Calculated properties

[DFT-r2SCAN] LiNi16Ge15 (Pm), dilute Li solute: solution energy E_sol of the solute = 0.08 eV, dissolution energy per dopant atom at saturation = 0.67 eV, change in supercell volume induced by a single dopant atom = -2.3 Å³, binding energy of the impurity-vacancy pair = 0.44 eV
[DFT-r2SCAN] Ag beta-alumina (AgAl11O17): E_form = -3.1 eV/atom
[DFT-r2SCAN] MoO(PO4) (P4/n): bulk modulus = 53 GPa
[DFT-r2SCAN] Ac3BC2N (Cmcm): E_form = -0.5 eV/atom
[DFT-r2SCAN] MgTaNbO6 (P-42_1m): V/N = 11 Å³ per atom
[r²SCAN0] Rb2Ca3Bi2O9 (R32): calculated smallest direct gap = 4.33 eV, crystal density = 5.59 g/cm3
[r²SCAN+rVV10] K6Ta3Ni3Zn4As10 (P-4m2): crystal density = 5.63 g/cm3, ΔE vs. competing phases = 47 meV atom⁻¹, cohesive energy Ec = 3.70 eV/atom, Fermi-level density of states = 0.18 per eV per atom
[DFT-r2SCAN] Ti4Nb2CdB10S2 (P-6m2): Wulff-shape surface energy Σγ_hkl A_hkl/ΣA_hkl = 0.53 J/m², area fraction of the dominant facet family in the Wulff shape = 86 %, equilibrium morphology flatness = 12.48, elongation of the Wulff shape = 1, equilibrium crystal shape (ECS) sphericity Ψ = 0.39
[DFT-PBEsol] BaNbCN (P4/nmm): crystal density = 6.23 g/cm3, ΔE vs. competing phases = 88 meV atom⁻¹, Fermi-level density of states = 0.10 per eV per atom
[DFT-r2SCAN] ordered Hf0.5Ti0.5Tc (Fm-3m): crystal density = 10.98 g/cm3, ΔE vs. competing phases = 27 meV atom⁻¹, cohesive energy Ec = 6.38 eV/atom, Fermi-level density of states = 0.79 per eV per atom
[DFT-r2SCAN] Mg2SnSe4 (P2/m), interstitial Ag (remark: in a cell of 49 atoms, may include the filling of a band): Ag–host binding energy for a single guest atom = 0.05 eV
[DFT-HSE06] ZnGa4As4Te (I-4): calculated smallest direct gap = 1.36 eV